Calculated properties

clean Si(001)-(2×1) capped with a single atomic layer of Ge, neutral Ge atom on Si's site, 2.36 nm² cell by r²SCAN+rVV10 => d_mean of the Ge–host bonds, Ge in the 2nd atomic layer 2.44 Å, mean length of the Ge atom's bonds to the host (in the third atomic layer (between the dimer rows)) 2.41 Å, mean length of the Ge atom's bonds to the host (in the third atomic layer (under a dimer row)) 2.41 Å, mean length of the Ge atom's bonds to the host (in the fourth atomic layer (between the dimer rows)) 2.41 Å, mean length of the Ge atom's bonds to the host (in the fourth atomic layer (under a dimer row)) 2.38 Å, mean distance from germanium in the sixth atomic layer to its bonded host neighbours 2.39 Å